Simulation summary

When CaLa2Te3 (space group P-3m1) (+1.8% shear strain between [0001] and [1-100]) is calculated with WC, the calculated bandgap energy is 0.00 eV.